Computed values

At the DFT (PBEsol) level, Sc$_2$GaSi$_2$ (space group No. 127) shows a volume of 16.9 Å³ per atom.

According to r2SCAN meta-GGA, TiNbSnC (space group No. 187) has a resistivity at 300 K of 31.8 μΩ cm.

At the DFT (PBEsol) level, Zn₃SSeTe (space group Cm) (strained +3.38% in shear between [001] and [010]) shows a lowest optical phonon at the zone centre (negative if imaginary) of 59.46 cm⁻¹.

According to r2SCAN+D4, MgCd3SeTe3 (space group R3m) (+1.2% shear strain between [11-20] and [0001]) has an energy relative to the unstrained cell of 0.181 meV/atom and a shear stress of 0.148 GPa.

According to DFT (PBEsol), SrPbF4 (space group R-3m) has an elastic Debye temperature of 281.6 K.

According to SOGGA, YInSe3 (space group P21/m) (remark: doubtful: it includes the strain energy of another functional's geometry) has an energy of formation of -1.12 eV per atom.

According to DFT (PBEsol), Pt$_2$In$_2$Sn (space group No. 164) has a bulk modulus of 123 GPa.

According to r2SCAN meta-GGA, In$_2$Al$_2$NSb$_3$ (space group No. 115) has a lowest optical phonon at the zone centre (negative if imaginary) of 41.41 cm⁻¹.

At the AM05 level, YScAu2O6 (space group P2/m) shows a theoretical band gap of 0.28 eV.

According to HSE06 hybrid DFT, WOCl$_3$ (space group No. 63) (remark: doubtful: it includes the strain energy of another functional's geometry) has an energy of formation of -1.06 eV per atom. As measured, WOCl3 (phase not stated) has a formation enthalpy of -694.1 kJ/mol (single crystal).

At the HSE06 hybrid DFT level, NbOsRh$_2$ (space group No. 12) shows a density of states within about 0.4 eV of the Fermi level of 0.496 states/eV per atom.

At the DFT (PBEsol) level, Mg2GeO4 (space group Imma) (+1% uniaxial strain along [001]) shows a theoretical band gap of 2.97 eV. Measurements on Mg2GeO4 (spinel, Fd-3m) find an optical gap of 5.1 eV (film, spectroscopic ellipsometry).

According to HSE06 hybrid DFT, LaAl$_2$Si$_2$ (space group No. 164) has a lowest optical phonon at the zone centre (negative if imaginary) of 136.5 cm⁻¹.

According to HSE06 hybrid DFT, PdNiIn$_3$ (space group No. 156) has a density of states within about 0.2 eV of the Fermi level of 0.250 states/eV per atom.

At the HSE06 hybrid DFT level, MgGeP2 (space group P-4m2) (-1.5% uniaxial strain along [100]) shows a theoretical band gap of 0.94 eV. Experiment gives unstrained MgGeP2 (sphalerite, F-43m) a band gap of 2.0 eV.

According to r2SCAN meta-GGA, VIn2F4 (space group I4/mmm) has a density of states within about 0.2 eV of the Fermi level of 0.548 states/eV per atom, a spin polarisation near the Fermi level of 58.33 %, an elastic constant C11 of 1.13 GPa, an elastic constant C12 of -29.81 GPa, an elastic constant C13 of 23.39 GPa and an elastic constant C33 of 63.95 GPa.